Simulation summary

bare monoclinic ZrO2(-111), reaction Zr(HCOO)* + HCOOH(g) → Zr(HCOO)2* + H* (on O) at a top Zr atom (originally bonded to 6 O), 1.33 nm² cell; ωB97M-V//r2SCAN+rVV10 (remark: not checked against measurements; a state may be metastable); reaction energy of the ligand uptake step: -2.11 eV
a-Al2O3 with 7.2 F/nm², reaction Al(HCOO)2* + F* + HCOOH(g) → Al(HCOO)3* + HF(g) at a top Al atom (originally bonded to 2 O and 2 F), surface unit cell of 1.11 nm²; rev-vdW-DF2//r2SCAN+rVV10 (remark: not checked against measurements; a state may be metastable; one patch of a glass that a learned potential made; the surface is metastable, as it has a lower form); reaction energy of the ligand uptake step: -0.17 eV
InF3(01-12), reaction In* + F* + H2(g) → InH* + HF(g) at a top In atom (originally bonded to 6 F), 1.17 nm² cell; RPBE//r2SCAN+rVV10 (remark: not checked against measurements; a state may be metastable); reaction energy of the ligand uptake step: 0.98 eV
α-AlF3(01-12) at its fivefold site, reaction Al(CO)* + CO(g) → Al(CO)2* at a top Al atom (originally bonded to 5 F), 1.92 nm² cell; RPBE//r2SCAN+rVV10 (remark: not checked against measurements; a state may be metastable); reaction energy of the ligand uptake step: 2.41 eV
(110) MgF2, reaction Mg* + DME(g) → Mg(DME)* (DME = 1,2-dimethoxyethane) at a top Mg atom (originally bonded to 5 F), surface unit cell of 1.58 nm²; ωB97M-V//r2SCAN+rVV10 (remark: not checked against measurements); reaction energy of the ligand uptake step: -2.14 eV
β-ZrF4(100) with one added ZrF4 unit, reaction Zr* + F* + H(Me2amd)(g) → Zr(Me2amd)* + HF(g) (Me2amd = N,N'-dimethylacetamidinate) at the added Zr atom (originally bonded to 6 F), surface unit cell of 1.54 nm²; HSE06-D3(BJ)//r2SCAN+rVV10 (remark: not checked against measurements); reaction energy of the ligand uptake step: -0.55 eV
HfF4(100) with one added HfF4 unit, reaction Hf(CH3)2* + F* + Al(CH3)3(g) → Hf(CH3)3* + AlF(CH3)2(g) at the added Hf atom (originally bonded to 6 F), 1.52 nm² cell; ωB97M-V//r2SCAN+rVV10 (remark: not checked against measurements); reaction energy of the ligand uptake step: 0.65 eV
(001) SnF4, reaction Sn* + F* + HCOOH(g) → Sn(HCOO)* + HF(g) at a top Sn atom (originally bonded to 6 F), surface unit cell of 1.65 nm²; ωB97M-V//r2SCAN+rVV10 (remark: not checked against measurements); reaction energy of the ligand uptake step: 0.00 eV
a-HfO2 with 6.7 F/nm², reaction HfI2* + F* + HI(g) → HfI3* + HF(g) at a top Hf atom (originally bonded to 5 F and 1 O), surface unit cell of 1.19 nm²; ωB97M-V//r2SCAN+rVV10 (remark: not checked against measurements; a state may be metastable; one patch of a glass that a learned potential made; the surface is metastable, as it has a lower form); reaction energy of the ligand uptake step: 0.50 eV
F-terminated bixbyite In2O3(111) (3.4 F nm⁻²), reaction In* + F* + SiCl4(g) → InCl* + SiFCl3(g) at a top In atom (originally bonded to 3 O and 3 F), surface unit cell of 1.78 nm²; ωB97M-V//r2SCAN+rVV10 (remark: not checked against measurements); reaction energy of the ligand uptake step: -0.95 eV
fluorinated w-ZnO(10-10) (11.9 F/nm²), reaction Zn(CH3)* + F* + Al(CH3)3(g) → Zn(CH3)2* + AlF(CH3)2(g) at a top Zn atom (originally bonded to 4 F and 1 O), surface unit cell of 1.34 nm²; RPBE//r2SCAN+rVV10 (remark: not checked against measurements; a state may be metastable; the surface is metastable, as it has a lower form); reaction energy of the ligand uptake step: -0.17 eV
(100) HfF4, reaction Hf* + THF(g) → Hf(THF)* at a top Hf atom (originally bonded to 6 F), surface unit cell of 1.52 nm²; RPBE//r2SCAN+rVV10 (remark: not checked against measurements); reaction energy of the ligand uptake step: -0.34 eV
GaF3(01-12) at its fivefold site, reaction GaI* + F* + SiI4(g) → GaI2* + SiFI3(g) at a top Ga atom (originally bonded to 5 F), 2.01 nm² cell; RPBE//r2SCAN+rVV10 (remark: not checked against measurements; a state may be metastable); reaction energy of the ligand uptake step: 0.08 eV
(0001) LaF3, reaction LaH2* + F* + SiH4(g) → LaH3* + SiH3F(g) at a top La atom (originally bonded to 9 F), surface unit cell of 1.33 nm²; r2SCAN+rVV10 (remark: not checked against measurements); reaction energy of the ligand uptake step: 1.27 eV
fluorinated β-Ga2O3(010), with 11.6 F per nm², reaction Ga* + F* + Hdmae(g) → Ga(dmae)* + HF(g) (dmae = 2-dimethylaminoethoxide) at a top Ga atom (originally bonded to 3 F and 2 O), 1.37 nm² cell; rev-vdW-DF2//r2SCAN+rVV10 (remark: not checked against measurements; the surface is metastable, as it has a lower form); reaction energy of the ligand uptake step: -1.50 eV